Within GGA-PBEsol, epsilon1-Cu₃Ge [Pmmn] (r²SCAN meta-GGA geometry, axes labelled b, c, a from longest to shortest) is found to have a resistivity–mean free path product for transport along a, constant-λ approximation of 8.55 ×10⁻¹⁶ Ω m², a resistivity–mean free path product for transport along b, constant-λ approximation of 9.19 ×10⁻¹⁶ Ω m², a resistivity–mean free path product for transport along c, constant-λ approximation of 11.5 ×10⁻¹⁶ Ω m² and a resistivity times electron mean free path (same λ for all states, from the directional mean of the conductivity) of 9.59 ×10⁻¹⁶ Ω m².
the gas-phase reaction Si(iBu)4 → SiH(iBu)3 + Me2C=CH2 was studied in PBE0-D3(BJ) (remark: not checked against measurements), where its single-step barrier height in enthalpy at 298 K equals 323.4 kJ/mol and its Δ‡S (one step, 298 K, 1 bar) equals 6 J/(mol K).
Within harmonic transition-state theory on RPBE//rev-vdW-DF2, the splitting of Al(CH₃)Br* into AlBr* and CH₃* on the Al₃Ta(110) surface with aluminum as the outermost layer (remark: the surface itself rearranges; the saddle has no imaginary mode on a rigid slab) is found to have a log10(k_rev/s⁻¹) at 300 °C, per site at unit coverages of 12.7.
A surface Cu atom (bonded to 9 Cu, and to Ge of the adsorbate; level with the adsorbate-free surface's top heavy atom) beside reacted Ge2H6 (split into Ge2H5 (on Cu) and H (on Cu)) on Cu(111) (clean surface) (adsorption density 1.14 nm⁻²) was studied in PBEsol ΔSCF on r²SCAN+rVV10 geometries (remark: its lab check passed, but had no case like this; other products may be lower), where its binding energy of the Cu 2p3/2 photoemission line (zero at the Fermi level, calibrated using one measured line) equals 932.75 eV and its XPS chemical shift of Cu 2p3/2 from the substrate component equals -0.06 eV.
the gas-phase dissociative ionization e⁻ + Ta(O)Me2 → Ta(O)Me + CH3⁺ + 2 e⁻ was studied in r²SCAN-D4//ωB97X-D3(BJ) (remark: not checked against measurements), where its 0 K thermochemical threshold energy equals 13.41 eV.
One CH4 molecule in hydrogenated amorphous silicon carbonitride (a-SiCN:H, 21 at.% H, Si₄₆N₃₂C₂₆H₂₈ cell) (lowest-energy interstitial site of one cell, centre 2.3 Å from the nearest pristine host atom, shortest nonbonded contact H···H 1.98 Å, static configuration) was studied in r²SCAN+rVV10 (remark: the glass is a bond-switching model; for the intact gas, which may also react with the glass), where its highest harmonic frequency of the guest (host atoms fixed) equals 3150 1/cm, its 2nd highest guest harmonic frequency in the frozen-host approximation equals 3120 1/cm, its 3rd highest harmonic vibrational wavenumber of the guest in the rigid glass equals 3110 1/cm, its ω_harm of the guest (4th highest mode, fixed host) equals 2990 1/cm, its ω_harm of the guest (5th highest mode, fixed host) equals 1540 1/cm and its ω_harm of the guest (6th highest mode, fixed host) equals 1520 1/cm.
F-doped amorphous Ga-Zn-O (one F_O, Ga:Zn = 1:5) (averaged over sites) was studied in HISS (remark: a learned potential made the glass; not checked against measurements), where its ΔE_rxn of O vacancy filling (½F₂ reference, charge 0 → +1, E_F = E_C, negative when favored) equals -4.02 eV and its ΔE_rxn of O vacancy filling (½F₂ reference, charge +2 → +1, E_F = E_C, negative when favored) equals -5.49 eV.
The O knock-on in SiO₂ (alpha-quartz lattice, 180-atom simulation box at 0 K, [0.45 0.55 -1 -0.62] recoil from a site 2-fold coordinated by Si, 48° off head-on with a bonded neighbor, O atom 4.5 Å along and 0.6 Å off the launch line) was studied in r²SCAN molecular dynamics (remark: this method missed its lab check in oxides; from the kinematics of one head-on collision with a free atom), where its threshold Xe ion energy for any lasting displacement damage equals 55.8 eV and its minimum incident electron energy to transfer the threshold displacement energy (any surviving defect) equals 139 keV.
interstitial O₂ in a-InGaZnO with In:Ga:Zn = 5:1:3 (at a void-edge site hosting molecular O₂ (S = 1) at q = 0, neither O coordinated to a metal) was studied in DD-PBE0 (remark: a learned potential made the glass; not checked against measurements, and a related check on crystals missed; one site in one model), where its (0/2-) thermodynamic transition level below the conduction band edge equals 0.23 eV, its (0/-) thermodynamic transition level below the conduction band edge equals 0.43 eV and its (-/2-) thermodynamic transition level below the conduction band edge equals 0.03 eV.
an isolated pair of neutral Kr and Bi atoms (lowest electronic state found, spin-unrestricted) was studied in scalar-relativistic MP2 (remark: unlike r2SCAN's), where its number of unpaired electrons (n_α − n_β) at r = 0.45 Å equals 3 and its number of unpaired electrons (n_α − n_β) at r = 0.6 Å equals 3.
Within r²SCAN+rVV10, a slab model of the antipolar orthorhombic Pbca Hf₀.₅Zr₀.₅O₂ (100) surface (free-standing, 6 cation layers) (indexing basis (a, b, c) = (10.0, 5.2, 5.1) Å, interleaved Hf and Zr planes, ε_∥ = -3% (biaxial), both faces bare) (remark: not checked against measurements; it may have no barrier to the lower form; only metastable) is found to have an in-plane surface stress τ in the direction of the 4.91 Å cell vector (positive in tension) of 4.15 N/m, a diagonal component of the surface stress tensor perpendicular to the 4.91 Å lattice vector (tension taken as positive) of 6.60 N/m and a shear surface stress abs(f_12) (axis 1 along the 4.91 Å lattice vector) of 0.59 N/m.
A freestanding 2.97 nm (111) film of cubic CoSi₂ [Fm-3m] (atomic layers: 29, termination: Si on both faces, as-cut spacing to next Si layer: 1.53 Å, temperature: 300 K, transport direction: [10-1]) was studied in RPBE on rescaled r²SCAN geometries (remark: not checked against measurements), where its conductance per unit width in the ballistic limit (Fermi energy shifted by -0.2 eV) equals 31.3 G₀/nm, its conductance per unit width in the ballistic limit (Fermi energy shifted by -0.1 eV) equals 29.0 G₀/nm, its conductance per unit width in the ballistic limit (Fermi energy shifted by +0.1 eV) equals 26.5 G₀/nm and its conductance per unit width in the ballistic limit (Fermi energy shifted by +0.2 eV) equals 24.6 G₀/nm.
Within RPBE//rev-vdW-DF2, adsorbed C₂H₂ on Ru(10-15) (remark: the same calculation in rev-vdW-DF2 missed its lab check on binding energies) is found to have a harmonic Gibbs free energy of adsorption at 10 Pa and 200 °C of -1.28 eV, a harmonic Gibbs free energy of adsorption at 10 Pa and 300 °C of -1.02 eV and a harmonic Gibbs free energy of adsorption at 10 Pa and 400 °C of -0.77 eV.
Mo in place of one Si atom 0.6 Å below the Si-terminated hexagonal MoSi2(10-11) surface was studied in rev-vdW-DF2 (remark: this method missed its lab check on pure metals), where its formation energy of substitutional Mo on the Si site (referenced to the elemental solids) equals 1.68 eV and its ΔE_seg (this site minus the equivalent site at 4.5 Å depth) equals -0.57 eV.
Within optB88-vdW//rev-vdW-DF2, the reaction MoCp(CO)* → Mo(Cp)* + CO* on Mo(110) (remark: this method puts whole depositions too far uphill; close to its periodic image, so may depend on the cell's size) is found to have a ΔE_rxn (species adsorbed separately) of 0.50 eV.
Within RPBE//r²SCAN+rVV10, the reaction 1/2 S2(g) → S(surface) on S-covered Ir(111) at a coverage of 7.9 S atoms/nm², starting from the clean surface (surface unit cell of 0.76 nm²) (remark: r2SCAN+rVV10 missed its lab check) is found to have a mean energy of reaction for building up this coverage from zero of -1.82 eV and an incremental reaction energy, averaged from 5.2 per nm² up to this coverage of -0.57 eV.
Within ωB97M-V//ωB97X-D3(BJ), gaseous Sn(Me-amd) (name: (N,N'-dimethylacetamidinato)tin) (remark: not checked against measurements) is found to have an adiabatic ionization energy of 5.61 eV.
planar-constrained hexagonal h-Al₀.₇₅Sc₀.₂₅N doped with Ti on 18.8% of cation sites and charge-balanced by 6.25% cation vacancies (zero stress, one Al₂₄Sc₁₂Ti₉N₄₈ special quasirandom structure (SQS)) was studied in r²SCAN (remark: not checked against measurements), where its cell parameter a equals 3.436 angstrom and its c equals 4.297 angstrom.
the aqueous cleavage of the Si-Si bond of SiH(OH)-SiH2 in the ring SiH(OH)(SiH2)3 (a cluster model of amorphous silicon) by OH⁻ (3 additional explicit H₂O, etchant at 1 mol L⁻¹, associative reaction path) was studied in LC-ωPBE-D3(BJ)/SMD//B3LYP-D4 (remark: this method missed its lab check; the change with temperature is unreliable), where its per-bond log10 TST rate (rate in s⁻¹) for 1 M etchant at T = 80 °C equals 5.0.
a free-standing rutile (P42/mnm) TiO₂(110) slab with 4 cation layers (2×1 cell, with 2 × (O replaced by 2 F) on each face per 38 Å² cell) was studied in r²SCAN+rVV10 (remark: not checked against measurements), where its cation-plane spacing d(1–2), numbered from the outermost plane, mean of top and bottom equals 3.316 angstrom and its cation-plane spacing d(2–3), numbered from the outermost plane, mean of top and bottom equals 3.232 angstrom.
Within HSE06 (partly with r²SCAN force constants) + T-matrix and Boltzmann transport, interstitial Zn (Znᵢ) in 2H-AlN (+2 charge state, 1 × 10²⁰ defects per cm³, excluding scattering by free carriers, isotropic average) (remark: the same calculation in r2SCAN missed its lab check on dopants that give free carriers; the defect's scattering is probably a little low) is found to have a lattice thermal conductivity (LTC) at T = 200 K of 169 W/(m·K), a lattice thermal conductivity (LTC) at T = 400 K of 97.0 W/(m·K) and a lattice thermal conductivity (LTC) at T = 600 K of 71.5 W/(m·K).
the Sr + Sb system (two neutral atoms in free space) (unrestricted formalism, lowest electronic state obtained) was studied in scalar-relativistic PBE0 (remark: unlike r2SCAN's), where its number of unpaired electrons (n_α − n_β) at r = 0.3 Å equals 3.
Within transition-state theory on rev-vdW-DF2//r²SCAN+rVV10, the reaction O-H* + GeH4 → O-GeH3* + H2 on amorphous Si2N2O with 1.7 NH2, 3.4 OH and 3.4 NH per nm² (1.18 nm² cell, gas at 10 Pa) (remark: this method missed its lab check on sticking probabilities; its edge-sharing tetrahedra may be unusually reactive; one patch of a glass that a learned potential made; the slab has a lower form) is found to have a log10 of the site-normalised net rate (s⁻¹) at 150 °C, parallel reactions not considered of -13.6, a log10 of the site-normalised net rate (s⁻¹) at 250 °C, parallel reactions not considered of -10.8, a log10 of the site-normalised net rate (s⁻¹) at 350 °C, parallel reactions not considered of -8.9 and a log10 of the site-normalised net rate (s⁻¹) at 450 °C, parallel reactions not considered of -7.5.
Within HSE, a vacant N site near the interface of Si₃N₄ on both polar faces of Al₀.₂₅Ga₀.₇₅N (Al₀.₂₅Ga₀.₇₅N(000-1)/a-Si₃N₄, N face, interface 2, 1.8 Å into a-Si₃N₄, site coordinated by 3 Si) (remark: one site in one model; a metastable level; the glass itself may hold the carrier; the carrier is trapped on other atoms nearby; this method missed its lab check; includes rebonding) is found to have a vertical transition level relative to the valence band maximum of Al₀.₂₅Ga₀.₇₅N, q = +1 → 0 of 4.22 eV, a Franck-Condon shift in the final state of the +1 → 0 charge transition of 0.99 eV and a configuration-coordinate difference ΔQ between the +1 and 0 charge states of 9.1 amu^½ Å.